According to r2SCAN+rVV10, wurtzite GaN with Be on 25% of the cation sites and Ge on 25% of the cation sites (stress-free, one quasi-random Ga24Be12Ge12N48 cell) has a density of 5.588 g/cm³, an effective polar phonon frequency (perpendicular to c) of 566 cm-1 and an effective polar phonon frequency (along c) of 551 cm-1.

At the HISS level, Cu_In point defect close to the interface of amorphous HfO2 on amorphous In2O3 (3.2 angstroms inside the In2O3 (amorphous) from interface 1) (remark: one site in one model; the glass itself may hold the carrier; includes a wider rearrangement of the stack; involves a charge at which the stack's own anions bond to each other) shows a transition level above valence band of amorphous In2O3 (+4/+3) of 0.78 eV, a transition level above valence band of amorphous In2O3 (+2/0) of 2.03 eV and a transition level above valence band of amorphous In2O3 (+1/-1) of 2.00 eV.